{"compound": "cubic AlFeIrTa", "space_group": "No. 216", "method": "PET-OMat-S (machine-learned potential)", "formation energy [eV atom⁻¹]": -0.6}
{"compound": "Zn4RhNi", "space_group": "I4/mmm", "method": "DFT-PBEsol", "formation energy [eV atom⁻¹]": -0.2}
{"compound": "rhombohedral Ba2IN", "space_group": "No. 166", "method": "DFT-PBEsol", "formation energy [eV atom⁻¹]": -1.2}
{"compound": "rhombohedral N2SrTa", "space_group": "No. 166", "method": "PET-MAD-S 1.6 (machine-learned potential)", "formation energy [eV atom⁻¹]": -1.2}
{"compound": "CuInSn", "space_group": "P63mc", "method": "DFT (LDA)", "formation energy [eV atom⁻¹]": 0.1}
{"compound": "trigonal Be3Hg5S6Se2", "space_group": "No. 156", "method": "r²SCAN+rVV10+SOC", "formation energy [eV atom⁻¹]": -0.5}
{"compound": "tetragonal Cr2Zn", "space_group": "No. 139", "method": "PET-OMat-S (machine-learned potential)", "remark": "not the ground state", "formation energy [eV atom⁻¹]": 0.2}
{"compound": "hexagonal AgN2Ti3", "space_group": "No. 194", "method": "DFT (LDA)", "remark": "doubtful: it includes the strain energy of another functional's geometry", "formation energy [eV atom⁻¹]": -1.5}
{"compound": "Rb4AgH5", "space_group": "R-3m", "method": "DFT-HSE06", "formation energy [eV atom⁻¹]": 0.0}
{"compound": "tetragonal Ba3Br4Cl4Sr", "space_group": "No. 107", "method": "DFT-r2SCAN", "formation energy [eV atom⁻¹]": -2.8}
{"compound": "monoclinic La2SbScTe6", "space_group": "No. 8", "method": "r²SCAN+D3(BJ)-ATM", "formation energy [eV atom⁻¹]": -1.2}
{"compound": "NbNi2Ag", "space_group": "P4/mmm", "method": "r²SCAN+rVV10", "formation energy [eV atom⁻¹]": 0.1}
{"compound": "monoclinic AuCsF6Zr", "space_group": "No. 5", "method": "BEEF-vdW", "remark": "doubtful: it relaxed to a cell whose proportions differ from the given one's by over 8%", "formation energy [eV atom⁻¹]": -2.9}
{"compound": "orthorhombic SnS2 (tin disulfide)", "space_group": "No. 60", "method": "DFT-HSE06", "remark": "doubtful: it includes the strain energy of another functional's geometry", "formation energy [eV atom⁻¹]": -0.2, "measured": "SnS2 (P-3m1): formation enthalpy -154 kJ/mol (298 K)"}
{"compound": "tetragonal Al2MoPt", "space_group": "No. 123", "method": "MS2", "formation energy [eV atom⁻¹]": -0.6}
{"compound": "Bi3SbS3Te3", "space_group": "Pm", "method": "r²SCAN+D3(BJ)", "formation energy [eV atom⁻¹]": -0.3}
{"compound": "tetragonal Al4CuNi5", "space_group": "No. 123", "method": "PET-OMat-S (machine-learned potential)", "formation energy [eV atom⁻¹]": -0.5}
{"compound": "orthorhombic RuSi2Ti2", "space_group": "No. 71", "method": "DFT (LDA)", "formation energy [eV atom⁻¹]": -0.8}
{"compound": "monoclinic BaO3PbSn", "space_group": "No. 9", "method": "DFT-PBEsol", "formation energy [eV atom⁻¹]": -1.8}
{"compound": "Li2Si", "space_group": "R-3m", "method": "optB88-vdW", "formation energy [eV atom⁻¹]": -0.3}
{"compound": "K6S2Se", "space_group": "I4/mmm", "method": "PET-OMat-S (machine-learned potential)", "formation energy [eV atom⁻¹]": -1.1}
{"compound": "monoclinic In4PdSb", "space_group": "No. 12", "method": "DFT-PBEsol", "formation energy [eV atom⁻¹]": -0.1}
{"compound": "tetragonal Hf2MnRh", "space_group": "No. 123", "method": "rSCAN", "formation energy [eV atom⁻¹]": -0.6}
{"compound": "trigonal GaNaSe2", "space_group": "No. 164", "method": "PET-OMat-S (machine-learned potential)", "formation energy [eV atom⁻¹]": -0.7}
{"compound": "orthorhombic As4Ga4InSb", "space_group": "No. 44", "method": "DFT (LDA)", "formation energy [eV atom⁻¹]": -0.2}
{"compound": "cubic CrMnNb2", "space_group": "No. 225", "method": "DFT-PBEsol", "formation energy [eV atom⁻¹]": -0.1}
{"compound": "rhombohedral AlInSe3", "space_group": "No. 161", "method": "DFT-r2SCAN", "formation energy [eV atom⁻¹]": -0.8}
{"compound": "tetragonal Al2HfZn", "space_group": "No. 139", "method": "AM05+SOC", "remark": "doubtful: it includes the strain energy of another functional's geometry", "formation energy [eV atom⁻¹]": -0.2}
{"compound": "rhombohedral InS6Sc3", "space_group": "No. 146", "method": "DFT (LDA)", "formation energy [eV atom⁻¹]": -1.8}
{"compound": "tetragonal Cd2Cl7Tl3", "space_group": "No. 139", "method": "DFT-r2SCAN", "formation energy [eV atom⁻¹]": -1.3}
{"compound": "monoclinic KSnF3 (potassium trifluorostannate(II))", "space_group": "No. 11", "method": "PET-MAD-S 1.6+D3(BJ) (machine-learned potential)", "formation energy [eV atom⁻¹]": -2.7}
{"compound": "rhombohedral AuSbSn2", "space_group": "No. 166", "method": "DFT-HSE06", "formation energy [eV atom⁻¹]": 0.0}